Calculated properties

r2SCAN+D3(BJ) gives MoW3S4Se4 (No. 6) a calculated largest spacing between adjacent energy levels near the Fermi level of 0.916 eV and a calculated energy separation between the highest filled and lowest empty states of 0.916 eV.

rev-vdW-DF2 predicts that a free-standing 2D crystal of WAsBr (No. 186) (number of layers: 2) has a calculated energy gap of 0.00 eV.

PBE predicts that ZrCs2PAs(010) surface (No. 71) (film 5.3 angstroms in thickness) has a density of states N(E) averaged over approximately E_F ± 0.2 eV of 0.955 states/eV per atom.

PBEsol predicts that the (100) surface of Ni2InSb (Pmn21) (3.8 Å film) has a γ_surf of 1.11 J m-2.

PBE+D3(BJ) predicts that a free-standing 2D crystal of MoWS2Te2 (No. 8) (number of layers: 2) has an energy of cleavage of 0.79 J m-2.

PBE+D3(BJ) gives BiSbI6 (No. 146) a hole effective mass (harmonic mean over directions) of 1.346 m_e, a VRH shear modulus G of 7.97 GPa, a polycrystalline Young's modulus (Hill) of 20.19 GPa, an elastic tensor component C11 of 28.26 GPa and an elastic tensor component C12 of 9.19 GPa.

PBE gives WGeSi (No. 38) a ΔE_f of -0.11 eV atom⁻¹.

AM05 predicts that the (100) surface of FeTeS (Pmn21) (9.0 Å film) (remark: doubtful) has a work function of 4.78 eV.

PBE predicts that Sn3GeO8 (No. 12) has a calculated largest spacing between adjacent energy levels near the Fermi level of 0.638 eV and a calculated energy separation between the highest filled and lowest empty states of 0.638 eV.

WC gives the point defect Mg_Al (site 1 of 2) in Al2GaB2N5 (No. 8) (x_Mg = 25%) (remark: doubtful) a total magnetization of the cell of 0.340 μB and a largest atomic spin magnetic moment of 0.052 μB.

r2SCAN gives the point defect Mn_Ti in Ti2ThO6 (No. 15) (1-in-8 replacement) a calculated largest spacing between adjacent energy levels near the Fermi level of 2.905 eV and a calculated energy separation between the highest filled and lowest empty states of 2.905 eV.

r2SCAN gives the neutral point defect V_Si (next to 2 Si, 4 Ti and 2 Zr) in Ti3ZrSi8 (No. 38) (36-atom simulation cell, with respect to the elemental phases) a formation energy of 0.91 eV.

PBE gives LiH (Fm-3m) a calculated E_g (direct) of 3.007 eV.

PBEsol predicts that the (001) face of galena (PbS) (No. 225) (film 8.9 angstroms in thickness) has a γ_surf of 0.31 J m-2.

r2SCAN gives the neutral point defect V_Al in AlGa3As3Sb (No. 6) (32-atom simulation cell, with respect to the elemental phases) (remark: doubtful: it includes the strain energy of another functional's geometry) a formation energy of 3.29 eV.

PET-OMAD-S (machine-learned potential) gives Ir2MoRuSi8 (No. 10) (remark: doubtful: it relaxed to a cell whose proportions differ from the given one's by over 8%) a bulk elastic modulus of 129 GPa.